Simulation summary

| formula | symmetry | case | method | remark | result |
|---|---|---|---|---|---|
| cubic Mg2 Si1 | Fm-3m, #225 | -1.5% uniaxial strain parallel to [001] | PW91 | - | energy relative to the unstrained cell 1.685 meV/atom; uniaxial stress, positive in tension -1.677 GPa |
| hexagonal Be | P6₃/mmc, #194 | +2.4% uniaxial strain parallel to [0001] | r²SCAN | doubtful | energy relative to the unstrained cell 5.660 meV/atom |
| body-centered cubic Rb | - | (001) in-plane biaxial strain of +0.8% | PBEsol | doubtful: the k-mesh, or the interpolation on it, may be too coarse | energy relative to the unstrained cell -0.199 meV/atom; mean in-plane stress, positive in tension -0.013 GPa |
| periclase (MgO) | - | -1.5% (001) biaxial strain, out-of-plane dimension fixed | MACE-MPA-0 (machine-learned potential) | - | energy relative to the unstrained cell 5.077 meV/atom; mean in-plane stress, positive in tension -5.884 GPa |
| zinc-blende CdTe | - | +1.6% uniaxial strain parallel to [110] | PBE+D4 | - | energy relative to the unstrained cell 0.858 meV/atom; uniaxial stress, positive in tension 0.555 GPa |
| RuO2 | P42/mnm | +1.5% biaxial strain in the (001) plane | PET-MAD-S 1.6 (machine-learned potential) | - | energy relative to the unstrained cell 5.541 meV/atom; mean in-plane stress, positive in tension 5.522 GPa |
| 2H graphite (C) | - | (0001) in-plane biaxial strain of +1.2% | r2SCAN+rVV10 | - | energy relative to the unstrained cell 9.580 meV/atom; mean in-plane stress, positive in tension 14.58 GPa |
| tetragonal S1 Se1 Zn2 | P-4m2, #115 | (001) in-plane biaxial strain of +4.5% | PBE+D3(BJ) | - | energy relative to the unstrained cell 18.94 meV/atom; mean in-plane stress, positive in tension 3.170 GPa |
| TiMoN2 | Imm2 | -0.8% biaxial strain in the (001) plane | PET-MAD-S 1.6 (machine-learned potential) | - | energy relative to the unstrained cell 2.460 meV/atom; mean in-plane stress, positive in tension -5.042 GPa |
| V | Im-3m | +0.75% biaxial strain in the (110) plane | MACE-MPA-0 (machine-learned potential) | - | energy relative to the unstrained cell 0.467 meV/atom; mean in-plane stress, positive in tension 0.731 GPa |
| cubic InP | F-43m, #216 | (111) in-plane biaxial strain of +0.75% | Vashishta (force field) | - | energy relative to the unstrained cell 1.154 meV/atom; mean in-plane stress, positive in tension 0.965 GPa |
| ZnTe | F-43m | +3% biaxial strain in the (001) plane, other dimensions held | PBEsol | doubtful | energy relative to the unstrained cell 13.52 meV/atom |
| rutile GeO₂ | P4₂/mnm, #136 | +1.5% (001) biaxial strain, out-of-plane dimension fixed | PBE+D3(BJ) | - | energy relative to the unstrained cell 5.268 meV/atom; mean in-plane stress, positive in tension 5.515 GPa |
| tetragonal Ag1 Zr2 | I4/mmm, #139 | (001) in-plane biaxial strain of -0.75% | PET-OMat-S (machine-learned potential) | - | energy relative to the unstrained cell 0.579 meV/atom; mean in-plane stress, positive in tension -0.558 GPa |
| tetragonal Ga3 Ta1 | I4/mmm, #139 | (001) in-plane biaxial strain of -1.2% | PET-MAD-S 1.6 (machine-learned potential) | - | energy relative to the unstrained cell 3.854 meV/atom; mean in-plane stress, positive in tension -3.422 GPa |
| Ti2AlC MAX phase | P63/mmc | +0.75% biaxial strain in the (0001) plane | SevenNet-l3i5 (machine-learned potential) | - | energy relative to the unstrained cell 1.390 meV/atom; mean in-plane stress, positive in tension 2.110 GPa |